Relaxed structures from a DFT study of these cases:
- tricarbonyl(2,3-dimethylbutadiene)ruthenium adsorbed on amorphous InGaZnO4 with 6.9 OH per nm²
- the reaction Ru(dmbd)(CO)3 → RuC9H10O3* (in which its C bonds to the surface's O; Ru(dmbd)(CO)3 = tricarbonyl(2,3-dimethylbutadiene)ruthenium) on amorphous InGaZnO4 with 6.9 OH per nm²
- the reaction Ru(dmbd)(CO)3 → Ru(dmbd)(CO)2* + CO (Ru(dmbd)(CO)3 = tricarbonyl(2,3-dimethylbutadiene)ruthenium) on amorphous InGaZnO4 with 6.9 OH per nm²
- the reaction O-H* + Ru(dmbd)(CO)3 → O-Ru(CO)3(dmbd·H)* (Ru(dmbd)(CO)3 = tricarbonyl(2,3-dimethylbutadiene)ruthenium) on amorphous InGaZnO4 with 6.9 OH per nm²

They can include metastable forms and reference structures, such as a clean host or a free molecule. Learned potentials proposed many of the starting structures, and made any amorphous part.

A slab (C9Ga12H24In12O58RuZn12), relaxed in r2SCAN+rVV10 with the first 49 atoms held:
128
Lattice="10.829 0 0 0.3179 10.7511 0 0 0 32.5" pbc="T T F"
H 6.159 1.301 6.038
H 9.985 6.903 6
O 6.706 1.677 6.732
H 1.832 8.44 6.737
O 10.09 6.826 6.95
O 8.868 9.608 7.05
H 6.772 5.285 7.134
O 2.513 8.651 7.381
H 3.297 10.146 7.561
Zn 3.717 7.121 7.902
Zn 6.086 3.032 8.03
O 6.423 4.947 7.963
O 2.601 5.678 8.016
In 7.698 0.346 8.124
Zn 0.766 6.134 8.088
Ga 9.493 8.29 8.071
O 3.888 10.652 8.162
O 5.386 7.717 8.442
O 4.489 2.702 9.114
O 0.259 7.92 9.051
O 1.716 3.176 9.243
Zn 1.709 9.127 9.236
Ga 4.83 9.322 9.173
O 7.258 2.042 9.269
In 2.622 1.39 9.402
H 9.552 5.044 9.396
O 10.501 5.272 9.447
O 6.345 10.305 9.376
O 8.415 7.617 9.45
In 3.377 4.463 9.578
In 6.727 6.307 9.645
O 9.246 10.39 9.787
O 0.994 0.127 9.881
O 3.435 8.628 10.243
In 5.629 1.426 10.6
O 8.09 4.944 10.619
O 4.987 5.459 10.582
Ga 10.218 0.599 10.681
O 9.913 2.411 10.734
Zn 8.079 2.971 10.749
In 10.23 7.105 10.838
In 7.68 9.351 10.783
In 0.573 3.853 10.89
O 3.678 0.929 11.12
O 2.184 5.177 11.183
Zn 4.381 7.154 11.381
O 6.286 7.765 11.385
O 6.467 2.804 11.964
Zn 2.419 8.978 11.968
O 0.564 8.513 11.871
O 6.584 0.076 11.978
O 1.536 2.364 12.18
O 10.413 5.542 12.21
Zn 5.688 4.58 12.286
Ga 8.689 4.984 12.433
O 8.767 8.317 12.434
O 9.974 0.348 12.524
Ga 2.899 1.213 12.863
O 3.292 7.331 12.901
Ga 7.12 7.55 13.079
Ga 10.269 9.336 13.079
O 8.923 3.314 13.189
O 7.193 5.725 13.213
In 2.288 5.434 13.278
O 3.041 10.13 13.309
In 10.752 2.171 13.51
In 6.529 1.26 13.605
O 4.252 4.632 13.634
O 4.432 1.672 13.88
Zn 4.108 8.6 14.149
O 6.005 8.492 14.176
O 1.604 1.317 14.581
O 0.974 4.068 14.555
Ga 4.735 3.276 14.738
O 1.311 6.615 14.808
O 10.808 9.606 14.809
O 6.593 2.982 14.94
Ga 8.39 3.391 14.991
Zn 1.868 10.218 15.015
O 7.362 0.058 15.121
H 1.85 7.281 15.279
O 9.676 2.117 15.435
O 9.121 4.965 15.538
O 8.388 7.994 15.503
Ga 6.98 9.18 15.594
O 2.933 8.739 15.738
Zn 9.155 0.336 15.802
Ga 0.206 5.389 15.759
In 1.562 2.629 16.162
O 3.687 3.201 16.283
Zn 10.273 8.495 16.324
Ga 8.482 6.428 16.492
H 3.464 8.876 16.533
H 3.838 3.899 16.931
O 10.295 6.715 16.95
O 5.871 8.954 17.018
O 1.036 4.399 17.182
O 1.222 0.988 17.378
H 5.982 2.225 17.365
O 9.99 10.119 17.39
O 7.053 6.089 17.51
H 6.749 3.861 17.647
H 6.523 6.897 17.581
H 10.825 10.572 17.623
H 6.096 9.524 17.761
C 6.585 2.851 18.01
H 0.656 4.483 18.061
H 1.681 1.045 18.222
H 9.654 2.487 18.159
H 5.481 0.614 18.309
H 8.881 3.987 18.7
C 7.635 2.256 18.789
C 8.976 2.918 18.906
C 5.954 0.573 19.285
O 2.909 2.945 19.388
C 7.304 1.041 19.458
C 4.019 2.864 19.689
H 9.161 10.366 19.706
H 9.434 2.79 19.887
H 5.963 10.491 19.908
Ru 5.86 2.621 20.076
C 8.267 0.301 20.334
C 6.336 4.418 20.557
H 8.966 0.961 20.845
O 6.627 5.488 20.834
H 8.052 10.465 21.081
C 5.753 2.047 21.9
O 5.698 1.66 22.977

A slab (C9Ga12H24In12O58RuZn12), relaxed in r2SCAN+rVV10 with the first 49 atoms held:
128
Lattice="10.829 0 0 0.3179 10.7511 0 0 0 32.5" pbc="T T F"
H 6.159 1.301 6.038
H 9.985 6.903 6
O 6.706 1.677 6.732
H 1.832 8.44 6.737
O 10.09 6.826 6.95
O 8.868 9.608 7.05
H 6.772 5.285 7.134
O 2.513 8.651 7.381
H 3.297 10.146 7.561
Zn 3.717 7.121 7.902
Zn 6.086 3.032 8.03
O 6.423 4.947 7.963
O 2.601 5.678 8.016
In 7.698 0.346 8.124
Zn 0.766 6.134 8.088
Ga 9.493 8.29 8.071
O 3.888 10.652 8.162
O 5.386 7.717 8.442
O 4.489 2.702 9.114
O 0.259 7.92 9.051
O 1.716 3.176 9.243
Zn 1.709 9.127 9.236
Ga 4.83 9.322 9.173
O 7.258 2.042 9.269
In 2.622 1.39 9.402
H 9.552 5.044 9.396
O 10.501 5.272 9.447
O 6.345 10.305 9.376
O 8.415 7.617 9.45
In 3.377 4.463 9.578
In 6.727 6.307 9.645
O 9.246 10.39 9.787
O 0.994 0.127 9.881
O 3.435 8.628 10.243
In 5.629 1.426 10.6
O 8.09 4.944 10.619
O 4.987 5.459 10.582
Ga 10.218 0.599 10.681
O 9.913 2.411 10.734
Zn 8.079 2.971 10.749
In 10.23 7.105 10.838
In 7.68 9.351 10.783
In 0.573 3.853 10.89
O 3.678 0.929 11.12
O 2.184 5.177 11.183
Zn 4.381 7.154 11.381
O 6.286 7.765 11.385
O 6.467 2.804 11.964
Zn 2.419 8.978 11.968
O 0.554 8.524 11.87
O 6.572 0.071 11.976
O 1.536 2.338 12.123
O 10.408 5.547 12.207
Zn 5.681 4.57 12.286
Ga 8.683 4.998 12.421
O 9.946 0.346 12.517
O 8.753 8.315 12.473
Ga 2.897 1.19 12.877
O 3.291 7.316 12.897
Ga 7.089 7.541 13.071
Ga 10.269 9.345 13.086
O 8.935 3.345 13.201
O 7.193 5.719 13.221
In 2.322 5.422 13.261
O 3.064 10.103 13.326
In 10.747 2.157 13.455
In 6.508 1.23 13.622
O 4.277 4.628 13.654
O 4.43 1.698 13.914
O 5.996 8.447 14.206
Zn 4.084 8.59 14.17
O 1.595 1.288 14.477
O 0.997 4.011 14.47
O 1.208 6.569 14.733
Ga 4.787 3.302 14.791
O 10.764 9.595 14.837
O 6.631 2.92 14.995
Ga 8.409 3.395 14.992
O 7.737 10.718 15.054
H 1.723 7.227 15.246
Zn 1.863 10.238 15.194
O 9.698 2.123 15.415
O 9.112 5.015 15.585
Ga 0.185 5.263 15.64
Ga 6.923 9.181 15.631
O 2.871 8.63 15.727
Zn 9.177 0.365 15.815
O 8.244 7.867 15.77
In 1.628 2.552 16.083
Zn 10.053 8.485 16.246
O 3.677 3.267 16.306
Ga 8.043 6.214 16.542
H 3.402 8.723 16.53
O 6.393 5.531 16.721
H 3.758 4.047 16.875
O 5.669 9.177 16.94
O 1.379 0.674 16.993
O 10.718 6.811 16.964
O 0.721 4.134 17.089
H 5.778 6.182 17.078
O 9.628 10.009 17.395
H 5.871 9.773 17.665
H 1.635 0.438 17.89
H 0.744 4.436 18.015
H 10.361 10.291 17.954
O 3.274 5.793 18.137
O 9.003 6.25 18.234
C 10.249 6.515 18.196
C 2.298 6.042 18.716
O 1.164 9.465 19.381
C 1.012 8.329 19.555
Ru 0.777 6.468 19.728
H 10.085 3.983 19.779
C 10.792 4.528 20.399
H 8.229 5.288 20.466
H 0.751 3.907 20.813
C 10.215 5.579 21.206
C 8.73 5.763 21.306
H 8.432 6.811 21.325
H 2.054 5.102 21.746
C 1.7 6.125 21.73
C 0.309 6.409 21.905
H 2.402 6.846 22.135
H 8.365 5.294 22.226
H 9.812 8.075 22.326
C 10.691 7.578 22.733
H 0.665 8.309 22.822
H 10.444 7.237 23.744

A slab (C9Ga12H24In12O58RuZn12), relaxed in r2SCAN+rVV10 with the first 49 atoms held:
128
Lattice="10.829 0 0 0.3179 10.7511 0 0 0 32.5" pbc="T T F"
H 6.159 1.301 6.038
H 9.985 6.903 6
O 6.706 1.677 6.732
H 1.832 8.44 6.737
O 10.09 6.826 6.95
O 8.868 9.608 7.05
H 6.772 5.285 7.134
O 2.513 8.651 7.381
H 3.297 10.146 7.561
Zn 3.717 7.121 7.902
Zn 6.086 3.032 8.03
O 6.423 4.947 7.963
O 2.601 5.678 8.016
In 7.698 0.346 8.124
Zn 0.766 6.134 8.088
Ga 9.493 8.29 8.071
O 3.888 10.652 8.162
O 5.386 7.717 8.442
O 4.489 2.702 9.114
O 0.259 7.92 9.051
O 1.716 3.176 9.243
Zn 1.709 9.127 9.236
Ga 4.83 9.322 9.173
O 7.258 2.042 9.269
In 2.622 1.39 9.402
H 9.552 5.044 9.396
O 10.501 5.272 9.447
O 6.345 10.305 9.376
O 8.415 7.617 9.45
In 3.377 4.463 9.578
In 6.727 6.307 9.645
O 9.246 10.39 9.787
O 0.994 0.127 9.881
O 3.435 8.628 10.243
In 5.629 1.426 10.6
O 8.09 4.944 10.619
O 4.987 5.459 10.582
Ga 10.218 0.599 10.681
O 9.913 2.411 10.734
Zn 8.079 2.971 10.749
In 10.23 7.105 10.838
In 7.68 9.351 10.783
In 0.573 3.853 10.89
O 3.678 0.929 11.12
O 2.184 5.177 11.183
Zn 4.381 7.154 11.381
O 6.286 7.765 11.385
O 6.467 2.804 11.964
Zn 2.419 8.978 11.968
O 0.569 8.502 11.88
O 6.588 0.079 11.974
O 1.536 2.356 12.113
O 10.401 5.536 12.212
Zn 5.683 4.579 12.28
Ga 8.68 4.977 12.435
O 8.775 8.318 12.427
O 9.955 0.339 12.519
Ga 2.886 1.191 12.862
O 3.293 7.321 12.901
Ga 7.13 7.544 13.084
Ga 10.281 9.332 13.081
O 8.901 3.294 13.193
O 7.187 5.715 13.214
In 2.297 5.436 13.276
O 3.045 10.109 13.329
In 10.74 2.172 13.43
In 6.515 1.248 13.607
O 4.26 4.62 13.631
O 4.431 1.656 13.894
O 5.997 8.501 14.155
Zn 4.094 8.606 14.156
O 1.612 1.337 14.449
O 0.932 4.072 14.513
Ga 4.723 3.264 14.745
O 1.326 6.588 14.838
O 10.812 9.624 14.822
O 6.587 2.937 15.01
Ga 8.391 3.344 14.995
O 7.401 0.028 15.092
Zn 1.901 10.3 15.187
H 1.858 7.281 15.287
O 9.727 2.098 15.439
O 8.381 7.907 15.384
O 9.1 4.918 15.551
Ga 7.017 9.145 15.555
Zn 9.218 0.294 15.732
Ga 0.185 5.362 15.742
O 2.905 8.687 15.736
In 1.46 2.581 16.073
O 3.554 3.275 16.208
Zn 10.282 8.417 16.233
Ga 8.448 6.394 16.463
H 3.365 8.739 16.583
H 3.641 4.018 16.816
O 10.266 6.676 16.936
O 1.482 0.706 17.024
H 6.289 0.817 17.065
O 6.035 8.873 17.056
H 4.544 1.291 17.238
O 0.938 4.293 17.184
O 10.005 10.04 17.337
O 7.023 6.11 17.504
H 0.719 0.431 17.553
H 6.54 6.951 17.576
H 5.97 9.637 17.641
C 5.525 1.26 17.696
H 7.358 3.809 17.837
H 8.015 2.153 17.881
H 0.457 4.346 18.014
H 9.435 9.976 18.109
C 7.378 2.871 18.403
C 5.978 2.35 18.514
H 3.237 1.988 18.553
O 3.554 9.209 19.29
C 5.039 2.883 19.444
H 7.827 3.094 19.371
C 3.743 2.265 19.47
C 4.328 10.021 19.518
Ru 5.262 0.695 19.815
H 5.36 4.948 19.84
O 8.239 9.956 19.83
C 7.227 10.505 19.863
H 3.083 2.557 20.279
C 5.398 3.997 20.381
H 6.405 3.9 20.784
H 4.694 4.048 21.21
C 5.152 0.822 21.724
O 5.079 0.917 22.863

A slab (C9Ga12H24In12O58RuZn12), relaxed in r2SCAN+rVV10 with the first 49 atoms held:
128
Lattice="10.829 0 0 0.3179 10.7511 0 0 0 32.5" pbc="T T F"
H 6.159 1.301 6.038
H 9.985 6.903 6
O 6.706 1.677 6.732
H 1.832 8.44 6.737
O 10.09 6.826 6.95
O 8.868 9.608 7.05
H 6.772 5.285 7.134
O 2.513 8.651 7.381
H 3.297 10.146 7.561
Zn 3.717 7.121 7.902
Zn 6.086 3.032 8.03
O 6.423 4.947 7.963
O 2.601 5.678 8.016
In 7.698 0.346 8.124
Zn 0.766 6.134 8.088
Ga 9.493 8.29 8.071
O 3.888 10.652 8.162
O 5.386 7.717 8.442
O 4.489 2.702 9.114
O 0.259 7.92 9.051
O 1.716 3.176 9.243
Zn 1.709 9.127 9.236
Ga 4.83 9.322 9.173
O 7.258 2.042 9.269
In 2.622 1.39 9.402
H 9.552 5.044 9.396
O 10.501 5.272 9.447
O 6.345 10.305 9.376
O 8.415 7.617 9.45
In 3.377 4.463 9.578
In 6.727 6.307 9.645
O 9.246 10.39 9.787
O 0.994 0.127 9.881
O 3.435 8.628 10.243
In 5.629 1.426 10.6
O 8.09 4.944 10.619
O 4.987 5.459 10.582
Ga 10.218 0.599 10.681
O 9.913 2.411 10.734
Zn 8.079 2.971 10.749
In 10.23 7.105 10.838
In 7.68 9.351 10.783
In 0.573 3.853 10.89
O 3.678 0.929 11.12
O 2.184 5.177 11.183
Zn 4.381 7.154 11.381
O 6.286 7.765 11.385
O 6.467 2.804 11.964
Zn 2.419 8.978 11.968
O 0.567 8.504 11.88
O 6.583 0.076 11.975
O 1.537 2.355 12.109
O 10.4 5.539 12.213
Zn 5.68 4.578 12.285
Ga 8.679 4.98 12.434
O 8.771 8.32 12.431
O 9.955 0.341 12.518
Ga 2.89 1.189 12.861
O 3.294 7.316 12.901
Ga 7.127 7.544 13.085
Ga 10.279 9.336 13.079
O 8.904 3.3 13.19
O 7.184 5.716 13.213
In 2.301 5.428 13.273
O 3.06 10.101 13.328
In 10.746 2.173 13.436
In 6.522 1.253 13.604
O 4.263 4.62 13.648
O 4.437 1.658 13.891
O 6.003 8.483 14.184
Zn 4.1 8.596 14.154
O 1.622 1.325 14.435
O 0.951 4.053 14.509
Ga 4.73 3.258 14.756
O 1.327 6.569 14.835
O 10.818 9.623 14.819
O 6.591 2.938 15.016
Ga 8.393 3.343 14.993
O 7.419 0.039 15.077
Zn 1.904 10.281 15.176
H 1.858 7.267 15.279
O 9.725 2.098 15.426
O 8.393 7.911 15.399
O 9.094 4.925 15.549
Ga 7.04 9.166 15.554
Zn 9.23 0.302 15.746
Ga 0.183 5.331 15.731
O 2.903 8.657 15.732
In 1.526 2.553 16.068
Zn 10.296 8.407 16.214
O 3.608 3.256 16.26
Ga 8.477 6.399 16.48
H 3.361 8.708 16.58
H 3.596 4.102 16.733
O 10.306 6.669 16.935
O 1.492 0.669 16.973
O 0.892 4.224 17.148
O 6.07 8.987 17.085
O 9.95 10.006 17.34
H 2.6 6.314 17.526
H 4.428 6.385 17.456
H 0.832 0.41 17.626
O 7.077 6.223 17.573
H 6.064 9.765 17.648
H 6.666 7.1 17.659
C 3.541 6.178 18.048
H 0.589 4.342 18.053
H 9.321 9.923 18.061
H 5.726 4.771 18.644
H 4.706 3.326 18.708
H 1.082 6.228 18.831
C 3.663 5.156 19.06
C 4.893 4.302 19.17
O 1.892 9.723 19.427
C 2.492 8.767 19.626
C 1.477 5.963 19.805
C 2.566 5.039 19.966
Ru 3.347 7.111 20.052
C 5.166 7.703 20.111
H 5.187 4.126 20.204
O 6.243 8.09 20.161
H 0.738 5.978 20.599
H 2.201 3.078 20.717
C 2.562 4.043 21.088
H 3.55 3.88 21.514
H 1.888 4.362 21.883
C 3.186 7.244 21.947
O 3.071 7.296 23.086

A slab (C9Ga12H24In12O58RuZn12), relaxed in r2SCAN+rVV10 with the first 49 atoms held:
128
Lattice="10.829 0 0 0.3179 10.7511 0 0 0 32.5" pbc="T T F"
H 6.159 1.301 6.038
H 9.985 6.903 6
O 6.706 1.677 6.732
H 1.832 8.44 6.737
O 10.09 6.826 6.95
O 8.868 9.608 7.05
H 6.772 5.285 7.134
O 2.513 8.651 7.381
H 3.297 10.146 7.561
Zn 3.717 7.121 7.902
Zn 6.086 3.032 8.03
O 6.423 4.947 7.963
O 2.601 5.678 8.016
In 7.698 0.346 8.124
Zn 0.766 6.134 8.088
Ga 9.493 8.29 8.071
O 3.888 10.652 8.162
O 5.386 7.717 8.442
O 4.489 2.702 9.114
O 0.259 7.92 9.051
O 1.716 3.176 9.243
Zn 1.709 9.127 9.236
Ga 4.83 9.322 9.173
O 7.258 2.042 9.269
In 2.622 1.39 9.402
H 9.552 5.044 9.396
O 10.501 5.272 9.447
O 6.345 10.305 9.376
O 8.415 7.617 9.45
In 3.377 4.463 9.578
In 6.727 6.307 9.645
O 9.246 10.39 9.787
O 0.994 0.127 9.881
O 3.435 8.628 10.243
In 5.629 1.426 10.6
O 8.09 4.944 10.619
O 4.987 5.459 10.582
Ga 10.218 0.599 10.681
O 9.913 2.411 10.734
Zn 8.079 2.971 10.749
In 10.23 7.105 10.838
In 7.68 9.351 10.783
In 0.573 3.853 10.89
O 3.678 0.929 11.12
O 2.184 5.177 11.183
Zn 4.381 7.154 11.381
O 6.286 7.765 11.385
O 6.467 2.804 11.964
Zn 2.419 8.978 11.968
O 0.569 8.502 11.88
O 6.589 0.079 11.974
O 1.536 2.356 12.113
O 10.401 5.536 12.212
Zn 5.682 4.579 12.28
Ga 8.68 4.977 12.435
O 8.775 8.318 12.426
O 9.954 0.339 12.519
Ga 2.886 1.191 12.862
O 3.293 7.321 12.901
Ga 7.13 7.544 13.084
Ga 10.281 9.332 13.08
O 8.901 3.294 13.193
O 7.187 5.715 13.214
In 2.296 5.435 13.275
O 3.045 10.109 13.329
In 10.74 2.172 13.43
In 6.515 1.248 13.607
O 4.259 4.619 13.632
O 4.431 1.656 13.894
O 5.997 8.501 14.155
Zn 4.094 8.605 14.156
O 1.611 1.337 14.448
O 0.932 4.071 14.514
Ga 4.723 3.263 14.746
O 1.326 6.588 14.838
O 10.812 9.624 14.821
O 6.587 2.937 15.01
Ga 8.39 3.344 14.996
O 7.4 0.029 15.094
Zn 1.9 10.299 15.185
H 1.858 7.28 15.287
O 9.726 2.098 15.439
O 8.381 7.906 15.382
O 9.1 4.917 15.552
Ga 7.018 9.144 15.555
Zn 9.218 0.293 15.733
Ga 0.184 5.361 15.742
O 2.904 8.686 15.735
In 1.46 2.579 16.073
O 3.555 3.274 16.212
Zn 10.282 8.417 16.232
Ga 8.448 6.393 16.463
H 3.362 8.737 16.583
H 3.632 4.027 16.807
O 10.266 6.676 16.936
O 1.482 0.705 17.024
H 6.274 0.818 17.071
O 6.037 8.87 17.056
H 4.524 1.27 17.248
O 0.939 4.292 17.184
O 10.007 10.04 17.336
H 0.717 0.429 17.549
O 7.024 6.112 17.505
H 6.541 6.953 17.577
H 5.971 9.634 17.641
C 5.506 1.249 17.705
H 7.981 2.173 17.886
H 7.309 3.824 17.872
H 0.46 4.346 18.015
H 9.437 9.976 18.109
C 7.34 2.877 18.423
C 5.945 2.338 18.53
H 3.208 1.942 18.566
O 3.553 9.174 19.282
H 7.791 3.086 19.393
C 3.712 2.22 19.484
C 5 2.853 19.464
C 4.325 9.986 19.515
Ru 5.248 0.667 19.82
O 8.243 9.959 19.823
H 5.264 4.921 19.882
C 7.224 10.494 19.86
H 3.049 2.498 20.296
C 5.343 3.965 20.408
H 6.361 3.894 20.791
H 4.653 3.984 21.251
C 5.132 0.788 21.729
O 5.057 0.887 22.867

A slab (Ga12H14In12O55Zn12), relaxed in r2SCAN+rVV10 with the first 49 atoms held:
105
Lattice="10.829 0 0 0.3179 10.7511 0 0 0 32.5" pbc="T T F"
H 6.159 1.301 6.038
H 9.985 6.903 6
O 6.706 1.677 6.732
H 1.832 8.44 6.737
O 10.09 6.826 6.95
O 8.868 9.608 7.05
H 6.772 5.285 7.134
O 2.513 8.651 7.381
H 3.297 10.146 7.561
Zn 3.717 7.121 7.902
Zn 6.086 3.032 8.03
O 6.423 4.947 7.963
O 2.601 5.678 8.016
In 7.698 0.346 8.124
Zn 0.766 6.134 8.088
Ga 9.493 8.29 8.071
O 3.888 10.652 8.162
O 5.386 7.717 8.442
O 4.489 2.702 9.114
O 0.259 7.92 9.051
O 1.716 3.176 9.243
Zn 1.709 9.127 9.236
Ga 4.83 9.322 9.173
O 7.258 2.042 9.269
In 2.622 1.39 9.402
H 9.552 5.044 9.396
O 10.501 5.272 9.447
O 6.345 10.305 9.376
O 8.415 7.617 9.45
In 3.377 4.463 9.578
In 6.727 6.307 9.645
O 9.246 10.39 9.787
O 0.994 0.127 9.881
O 3.435 8.628 10.243
In 5.629 1.426 10.6
O 8.09 4.944 10.619
O 4.987 5.459 10.582
Ga 10.218 0.599 10.681
O 9.913 2.411 10.734
Zn 8.079 2.971 10.749
In 10.23 7.105 10.838
In 7.68 9.351 10.783
In 0.573 3.853 10.89
O 3.678 0.929 11.12
O 2.184 5.177 11.183
Zn 4.381 7.154 11.381
O 6.286 7.765 11.385
O 6.467 2.804 11.964
Zn 2.419 8.978 11.968
O 0.567 8.504 11.88
O 6.586 0.078 11.969
O 1.54 2.36 12.116
O 10.4 5.537 12.212
Zn 5.675 4.577 12.291
Ga 8.678 4.977 12.435
O 8.77 8.32 12.437
O 9.964 0.344 12.522
Ga 2.894 1.193 12.863
O 3.297 7.317 12.903
Ga 7.122 7.546 13.086
Ga 10.28 9.337 13.08
O 8.907 3.296 13.193
O 7.184 5.717 13.214
In 2.301 5.431 13.278
O 3.044 10.109 13.326
In 10.753 2.179 13.443
In 6.533 1.259 13.596
O 4.258 4.606 13.656
O 4.445 1.65 13.883
Zn 4.098 8.612 14.147
O 6 8.493 14.176
O 1.633 1.341 14.453
O 0.959 4.067 14.527
Ga 4.731 3.243 14.761
O 1.321 6.59 14.831
O 10.812 9.621 14.823
O 6.596 2.936 15.014
Ga 8.397 3.349 14.997
O 7.426 0.039 15.058
Zn 1.893 10.296 15.181
H 1.856 7.278 15.283
O 9.737 2.108 15.438
O 8.363 7.919 15.439
O 9.11 4.926 15.545
Ga 7.02 9.181 15.558
Zn 9.227 0.306 15.726
Ga 0.195 5.356 15.747
O 2.913 8.689 15.732
In 1.499 2.567 16.09
Zn 10.267 8.415 16.226
O 3.62 3.18 16.273
Ga 8.457 6.384 16.486
H 3.39 8.762 16.566
H 3.705 3.939 16.862
O 10.28 6.676 16.941
O 1.416 0.68 17.011
O 6.042 9.091 17.086
O 0.962 4.287 17.185
O 9.952 10.036 17.345
H 0.643 0.431 17.536
O 7.05 6.081 17.54
H 5.911 9.947 17.502
H 6.571 6.91 17.678
H 0.487 4.334 18.019
H 9.293 9.963 18.039

A slab (C8Ga12H24In12O57RuZn12), relaxed in r2SCAN+rVV10 with the first 49 atoms held:
126
Lattice="10.829 0 0 0.3179 10.7511 0 0 0 32.5" pbc="T T F"
H 6.159 1.301 6.038
H 9.985 6.903 6
O 6.706 1.677 6.732
H 1.831 8.44 6.737
O 10.09 6.826 6.95
O 8.868 9.608 7.05
H 6.772 5.285 7.134
O 2.513 8.651 7.381
H 3.297 10.146 7.561
Zn 3.717 7.121 7.902
Zn 6.086 3.032 8.03
O 6.423 4.947 7.963
O 2.601 5.678 8.016
In 7.698 0.346 8.124
Zn 0.766 6.134 8.088
Ga 9.493 8.29 8.071
O 3.888 10.652 8.162
O 5.386 7.717 8.442
O 4.489 2.702 9.114
O 0.259 7.92 9.051
O 1.716 3.176 9.243
Zn 1.709 9.127 9.236
Ga 4.83 9.322 9.173
O 7.258 2.042 9.269
In 2.622 1.39 9.402
H 9.552 5.044 9.396
O 10.501 5.272 9.447
O 6.345 10.305 9.376
O 8.415 7.617 9.45
In 3.377 4.463 9.578
In 6.727 6.307 9.645
O 9.246 10.389 9.787
O 0.994 0.127 9.881
O 3.435 8.629 10.243
In 5.629 1.426 10.6
O 8.09 4.944 10.619
O 4.987 5.459 10.582
Ga 10.218 0.599 10.681
O 9.913 2.411 10.734
Zn 8.079 2.971 10.749
In 10.23 7.105 10.838
In 7.68 9.351 10.783
In 0.573 3.853 10.89
O 3.678 0.929 11.12
O 2.184 5.177 11.183
Zn 4.381 7.154 11.381
O 6.287 7.765 11.385
O 6.467 2.804 11.964
Zn 2.419 8.977 11.968
O 0.568 8.502 11.881
O 6.591 0.078 11.975
O 1.536 2.356 12.111
O 10.4 5.539 12.214
Zn 5.675 4.576 12.291
Ga 8.68 4.974 12.435
O 8.773 8.321 12.43
O 9.959 0.343 12.519
Ga 2.889 1.192 12.862
O 3.294 7.315 12.901
Ga 7.128 7.544 13.077
Ga 10.283 9.338 13.081
O 8.906 3.297 13.197
O 7.19 5.718 13.222
In 2.3 5.426 13.281
O 3.047 10.108 13.324
In 10.753 2.175 13.445
In 6.528 1.256 13.603
O 4.261 4.611 13.657
O 4.444 1.652 13.876
Zn 4.095 8.608 14.144
O 6.001 8.496 14.162
O 1.634 1.341 14.45
O 0.948 4.06 14.518
Ga 4.724 3.242 14.76
O 10.818 9.625 14.819
O 1.362 6.565 14.87
O 6.591 2.935 15.015
Ga 8.394 3.334 15
O 7.404 0.05 15.103
Zn 1.901 10.296 15.186
H 1.893 7.26 15.316
O 9.73 2.092 15.434
O 8.395 7.938 15.399
Ga 7.024 9.174 15.539
O 9.108 4.898 15.579
O 2.93 8.689 15.739
Zn 9.22 0.298 15.758
Ga 0.216 5.332 15.768
In 1.494 2.553 16.1
Zn 10.315 8.422 16.238
O 3.609 3.175 16.262
Ga 8.474 6.401 16.428
H 3.429 8.794 16.558
H 3.679 3.935 16.852
O 10.277 6.675 16.922
O 1.437 0.661 17.004
O 5.965 8.867 16.999
O 0.968 4.266 17.195
H 6.414 7.073 17.227
O 6.875 6.208 17.295
O 10.025 10.033 17.341
H 0.659 0.395 17.516
H 6.196 9.355 17.794
H 0.437 4.27 18.005
H 4.348 5.532 18.106
H 9.508 9.938 18.148
H 4.866 3.923 18.662
C 4.482 4.891 18.982
H 4.891 7.524 19.206
C 8.989 5.137 19.345
O 9.928 4.453 19.39
H 3.494 4.739 19.43
Ru 7.467 6.214 19.472
C 8.323 7.865 19.588
O 8.795 8.906 19.797
H 6.069 2.871 19.947
C 5.389 5.576 19.96
C 5.473 7.011 19.965
C 6.302 4.867 20.778
C 6.364 3.371 20.868
H 5.543 7.545 20.905
H 7.373 3.048 21.124
C 7.232 5.706 21.52
H 5.7 3.019 21.664
H 8.033 5.182 22.031
H 6.845 6.541 22.096
